Computed values

Calculations on a Hf atom (in HfI3; bonded to 3 I, and to 3 O of the surface) of reacted HfI4 (split into HfI3 (on Al and O) and I (on Al)) on bare (0001) surface of α-Al2O3 (surface coverage 0.73 nm⁻²) with HSE06 ΔSCF on r²SCAN+rVV10 geometries (remark: its lab check passed, but had no case like this; its calibration, in a metal, may not carry over; other products may be lower; less sure, as electrons probably drifted into a level that the hole pulls down; less sure for a transition metal in a compound) yield a binding energy Eb of the hafnium 4f7/2 level with respect to the vacuum level of the surface without adsorbates (calibrated to one measured line) of 22.87 eV. With transition-state theory with Eckart tunneling on ωB97M-V//ωB97X-D3(BJ), we obtain for the gas-phase oxidative addition CuCl + NH3 → CuH(NH2)Cl (remark: this method missed its lab check on rates; needs a change of spin, so may be far slower; may be far slower at low pressure; the pair may be trapped as a complex; a path in another spin may be far faster) a log10 of the fraction of collisions that react via the triplet pathway at 100 °C in the high-pressure limit of -40.9, a log10 of the fraction of collisions that react via the triplet pathway at 200 °C in the high-pressure limit of -33.0, a log10 of the fraction of collisions that react via the triplet pathway at 300 °C in the high-pressure limit of -27.8 and a log10 of the fraction of collisions that react via the triplet pathway at 400 °C in the high-pressure limit of -24.0. Calculations on the reaction SiH2Cl2* → SiH2Cl* + Cl* on Co/Si-terminated CoSi(100) precovered with 8.5 Cl per nm² (A = 1.17 nm²) with harmonic transition-state theory on optB88-vdW//rev-vdW-DF2 (remark: the same calculation in rev-vdW-DF2 missed its lab check on clean surfaces' barriers; the surface itself rearranges; it may split as it lands; the layer rearranges into a higher form than its reference, and a lower one may exist) yield a log₁₀ of the forward rate constant kf (s⁻¹) at 200 °C of -24.8, a log₁₀ of the forward rate constant kf (s⁻¹) at 300 °C of -18.7 and a log₁₀ of the forward rate constant kf (s⁻¹) at 400 °C of -14.4. With transition-state theory on rev-vdW-DF2//r²SCAN+rVV10, we obtain for the reaction MoO2Cl2 → MoO2Cl* + Cl* at a full inhibitor layer of trichloro(propyl)silane (bound by Si(nPr)Cl3 → SiC3H7* + 3 Cl*; 2.0 per nm²) on clean Mo(110) surface (at a gas pressure of 10 Pa, in a 1.54 nm² simulation cell) (remark: not checked against measurements; from a constrained structure, not a true saddle; the inhibitors move aside, over an unknown barrier; the product can fall back, so it assumes a further step that takes 1 s; the top may be a constrained point on the way into the layer; with estimated vibrations) a common logarithm of the net per-site reaction rate in s⁻¹ at 250 °C, competition from other reactions ignored of -3.0, a common logarithm of the net per-site reaction rate in s⁻¹ at 400 °C, competition from other reactions ignored of -5.6 and a common logarithm of the net per-site reaction rate in s⁻¹ at 550 °C, competition from other reactions ignored of -7.1. Calculations on a free pair of neutral copper and gallium atoms (lowest-energy electronic solution found, head-on encounter, energy as ECM) with scalar-relativistic Hartree-Fock (remark: not checked against measurements) yield a classical turning point at 1000 eV of 0.554 angstrom and a classical turning point at 3000 eV of 0.3891 angstrom. Calculations on SiI2CH3 adsorbed on Si-terminated C49-TiSi2(021) (axes a < c < b) with rev-vdW-DF2 (remark: this method missed its lab check) yield a formation energy with CH4(g), SiH4(g), HI(g) and H2(g) as reference species of -2.31 eV. With optB88-vdW//r²SCAN+rVV10, we obtain for the reaction Hf(OiPr)4 → Hf(OiPr)3* + OiPr* (Hf(OiPr)4 = tetraisopropoxohafnium) on bare Ru(0001) (1.57 nm² cell) (remark: not checked against measurements) a reaction energy from the separated reactants to the adsorbed products, with the surface annealed of -2.84 eV. With rev-vdW-DF2, we obtain for Nb1 O2 (space group I41/a, tetragonal) (remark: not checked against measurements) a formation energy per atom of -2.71 eV per atom. In the lab, Nb1 O2 (tetragonal, I41/a) shows a formation enthalpy of -807 kJ/mol (298 K). With r²SCAN+rVV10, we obtain for the reaction SnH4(g) + H* → SnH3* + H2(g) (exchange with a surface group; the two bonds swap partners) at a surface Ge atom on H-covered Ge(111) (1.25 nm² cell) (remark: not checked against measurements; other bonds change too; the product isn't quite the equation's) an E_rxn (separated products vs. separated reactants) of 0.32 eV, an E(adsorbed products) − E(separated reactants), before desorption of 0.30 eV and a product desorption energy of 0.02 eV. With ωB97M-V//ωB97X-D3(BJ), we obtain for gaseous CH3NCNCH3 (remark: not checked against measurements; the ion is at best metastable) an adiabatic EA of -0.59 eV. With DFT-HSE06, we obtain for interstitial hydrogen near the interface between GeO2 and Ge(001) (interface 1, 4.2 Å deep in Ge, 2 bonded Ge neighbours when charged +1, 1 when charged -1) (remark: one site in one model; its rebonding leaves an atom further out short of a bond) a total spin magnetic moment (q = -1) of 0.00 μ_B, a H–Ge bond length, the shortest bond of the H atom, in charge state -1 of 1.616 angstrom and a Q(H) from IAO analysis, charge state -1 of -0.15 e. Calculations on the reaction Al(CH3CH(CH2)CH3)* → Al* + CH3CH(CH2)CH3* on Al-terminated γ-TiAl(110) with rev-vdW-DF2 (remark: this method missed its lab check) yield an Ea from the adsorbed reactant of 1.23 eV. Calculations on a Ga atom (neighbours O at 1.86, 1.89, 1.89, 1.94 and 2.03 Å; nearest metal Ga at 2.66 Å; 3.52 Å from the defect) at an O vacancy (charge +1; the missing O was bonded to 2 Ga; nearest metals Ga at 1.7 Å, Ga at 1.9 Å, Ga at 3.0 Å, Ga at 3.5 Å and Ga at 3.6 Å) in amorphous Ga2O3 with LAK on r²SCAN geometries (remark: a learned potential made the glass; this form is never the stable one in HSE06) yield a s-orbital spin population in the atom's PAW sphere of -0.001 electrons, a p component of the local spin magnetization in the PAW sphere of -0.001 electrons and a l = 2 spin population in the atom's PAW augmentation sphere of 0.000 electrons. Calculations on the aqueous conversion of [Ni(C4H4O5)(H2O)5] (octahedral, triplet, ligand bound by 1 carboxyl O, protonated at alcohol O) to [Ni(C4H4O5)(H2O)4] (octahedral, triplet, ligand bound by 1 alcohol OH and 1 carboxyl O, protonated at coordinated alcohol O) (balanced by liquid water; ligand, in any protonation state: L-malate) with ωB97M-V/SMD//B3LYP-D4 with no outer waters (remark: not checked against measurements) yield a ΔG°(25 °C) of 8.6 kJ mol⁻¹. Calculations on a metal with a share of the trapped electrons at an O vacancy holding one H (charge -1; with two electrons trapped on metals) in amorphous In-Zn oxide (In:Zn = 1:1) with LAK ΔSCF on r²SCAN geometries (remark: not checked against measurements; a learned potential made the glass; without the cell's charged background, about 0.2 eV higher per unit of positive charge; most sites may ionize in a larger cell; some sites aren't minima in HSE06; most sites are probably less stable than at charge +1) yield a site-averaged In 3d CLS (8 In sites, site BE minus mean In BE in the defect-free film) of -0.33 eV, an In 3d binding energy minus its mean value in the defect-free film (minimum over 8 In sites) of -0.65 eV and an In 3d BE shift vs. the defect-free film's In mean (highest of 8 sites occupied by In) of -0.03 eV. With RPBE + defect scattering theory, we obtain for off-center Cu_Zr in Si2 Zr1 (space group Cmcm, orthorhombic) (remark: not checked against measurements) a direction-averaged residual resistivity per atomic percent in the dilute limit of 37.0 μΩ cm per at.%. Calculations on the surface reaction cyclo[C(CH)CCCHCH]* → CHC(C)CHCHC* on a NiSi2(111) surface terminated by Si with harmonic transition-state theory on r²SCAN+rVV10//rev-vdW-DF2 (remark: the same calculation in rev-vdW-DF2 missed its lab check on barriers; the surface itself rearranges; the saddle has no imaginary mode on a rigid slab) yield a lg(k_rev/s⁻¹) at 300 °C of 3.8. Calculations on Cu diffusing by the vacancy mechanism in C1 Zr1 (space group Fm-3m, cubic) (C-substitutional, in a pair with V_C, rich limits at Δμi = 0 or zero vacancy formation energy, whichever is reached first, without other compounds) with PBEsol on r²SCAN geometries (remark: the same calculation in r2SCAN missed its lab check; diffusion in real samples may be far faster) yield an activation energy of diffusion with equilibrium vacancies, Zr-rich of 2.82 eV and an activation energy of diffusion with equilibrium vacancies, C-rich of 3.78 eV. With CCSD(T)//PBE0-D3(BJ), we obtain for the gas-phase reaction Al(CH3O)(CH3)2 → Al(CH3)2 + CH3O (remark: not checked against measurements) a ΔH_298K of reaction of 493.1 kJ mol⁻¹. Calculations on the etch step (*O)2SiF2 + HF(g) + H2O(g) → (*O)SiF3 + *OH + H2O(g) (HF breaking the Si-O back bond, with H2O as the proton's relay) on SiO2 (amorphous, F coverage 4.1 nm⁻²) (cleavage of the 1.61 Å bond of the Si initially coordinated by F at 1.56 and 1.58 Å and O at 1.60 and 1.61 Å, cell area 1.45 nm²) with HSE06-D3(BJ)//r²SCAN+rVV10 (remark: one edge is a state of the slab's back; one patch of a glass that a learned potential made; one site of one small amorphous model; the surface is metastable, as it has a lower form) yield a calculated electronic gap of the starting thin slab model, counting surface states of 7.63 eV, a slab valence band maximum (VBM) including surface states, relative to vacuum, before reaction of -9.82 eV, a slab conduction band minimum (CBM) including surface states, relative to vacuum, before reaction of -2.19 eV, a calculated thin-slab band gap including surface states after the reaction step and removal of any gaseous product of 7.63 eV, an E_HOMO − E_vac of the slab (after the step, any gaseous product desorbed) of -9.72 eV and an E_LUMO of the reacted slab (E_vac = 0, any gas product removed) of -2.09 eV. Calculations on RP-phase Sr3Ti2O7 co-doped with 2 La at the Sr site and 2 Sc at the Ti site per 2 f.u. (most stable configuration found, cell and ions fully relaxed, P-1 symmetry) with r²SCAN+rVV10 (remark: not checked against measurements) yield a mean Sc–X distance (X = bonded atom) of 2.072 angstrom, a min. Sc bond length of 2.052 angstrom, an effective coordination number of Sc of 5.9, a largest deviation of Sc from its ideal lattice site of 0.03 angstrom and a largest deviation of O from its ideal lattice site of 0.35 angstrom. With optB88-vdW//rev-vdW-DF2, we obtain for the reaction OH* → H* + O* on Si-terminated tetragonal MoSi2(112) precovered with 14.5 O per nm² (A = 1.24 nm²) (remark: the same calculation in rev-vdW-DF2 missed its lab check on clean surfaces' barriers; the surface itself rearranges; the layer rearranges into a lower form than its reference; the layer has a lower arrangement that the search missed; counts from the reactant's rearranged layer; the top may be too high, as its layer is in a higher form than the reactant's; may include a further rebuilding of the surface) an Ea from the adsorbed reactant of 1.28 eV. With ωB97M-V//r²SCAN+rVV10, we obtain for the etch step (*Si)3SiCl + Cl2(g) → (*Si)2SiCl2 + *SiCl (Cl2 breaking the Si-Si back bond) on mono-Cl-terminated Si(111), one Cl per top-layer Si (cell area 1.15 nm²) (remark: not checked against measurements; a ligand bridges two atoms, which the equation doesn't show) a reaction energy from the separated reactants to the product of 0.91 eV. Calculations on Al-site Si at an a-type TED in Al1 N1 (space group P63mc, hexagonal) (Burgers vector 1/3⟨11-20⟩, line along [0001], glide plane (1-100), core structure: 4 ring, one defect per 10.0 Å of line) with HSE06 on r²SCAN geometries (remark: the same calculation in r2SCAN missed its lab check in Si; the clean core has a lower form, which was corrected for) yield a defect–dislocation binding energy for q = +1, positive for attraction of 0.84 eV.